NbS<sub>3</sub>SeSn (space group P3m1) / rVV10 / density of states N(E) averaged over approximately E<sub>F</sub> ± 0.2 eV: 0.417 states/eV per atom / VRH shear modulus G: 24.60 GPa / VRH Young's modulus: 61.55 GPa / elastic constant C<sub>11</sub>: 126.2 GPa / elastic constant C<sub>12</sub>: 32.55 GPa / elastic constant C<sub>13</sub>: 16.24 GPa
IrPdPt<sub>2</sub>Si<sub>4</sub> (space group Pm), -1.6% strain applied along the [001] axis / r2SCAN+rVV10 / density of states N(E) averaged over approximately E<sub>F</sub> ± 0.2 eV: 0.215 states/eV per atom
CoLaNPb (space group P4/nmm) / N12 / density of states N(E) averaged over approximately E<sub>F</sub> ± 0.2 eV: 0.865 states/eV per atom / spin polarization around the Fermi energy: -52.15 % / largest atomic spin magnetic moment: 0.414 μ_B
MnFe6 (space group C2/m), +3% uniaxial strain along [010] / HSE06 (remark: not the ground state; doubtful: it relaxed to a cell whose proportions differ from the given one's by over 8%) / density of states N(E) averaged over approximately E<sub>F</sub> ± 0.2 eV: 0.421 states/eV per atom / spin polarization around the Fermi energy: -47.65 % / largest atomic spin magnetic moment: 3.997 μ_B / strain energy E<sub>s</sub>: 8.380 meV/atom / uniaxial tensile stress (negative in compression): 4.887 GPa
Ir<sub>3</sub>Mn<sub>2</sub>Mo (space group C2/m) / r²SCAN (remark: not the ground state; doubtful) / density of states N(E) averaged over approximately E<sub>F</sub> ± 0.2 eV: 0.834 states/eV per atom / spin polarization around the Fermi energy: -4.27 %
CGeSi<sub>5</sub>Sn (space group P222), +1.5% strain applied along the [001] axis / TASK / density of states N(E) averaged over approximately E<sub>F</sub> ± 0.2 eV: 0.071 states/eV per atom
HfSe<sub>2</sub>Te<sub>2</sub>W (space group P3m1), external pressure of 1.5 GPa / r²SCAN / density of states N(E) averaged over approximately E<sub>F</sub> ± 0.2 eV: 0.264 states/eV per atom
Au<sub>2</sub>PtSc<sub>3</sub> (space group P4/mmm) / LDA / density of states N(E) averaged over approximately E<sub>F</sub> ± 0.2 eV: 0.736 states/eV per atom
CuPt<sub>2</sub> (space group Fd-3m) / r²SCAN / density of states N(E) averaged over approximately E<sub>F</sub> ± 0.2 eV: 0.416 states/eV per atom
Al<sub>2</sub>Cu (space group I4<sub>1</sub>/amd) / r²SCAN / density of states N(E) averaged over approximately E<sub>F</sub> ± 0.2 eV: 0.311 states/eV per atom / energy relative to the I4/mcm phase: 67.90 meV/atom
Ag<sub>2</sub>N<sub>2</sub>Ti (space group P-3m1) / WC / density of states N(E) averaged over approximately E<sub>F</sub> ± 0.2 eV: 0.247 states/eV per atom
MgCd2SnO4 (space group Imm2), at 5 GPa / vdW-DF-cx / density of states N(E) averaged over approximately E<sub>F</sub> ± 0.2 eV: 0.071 states/eV per atom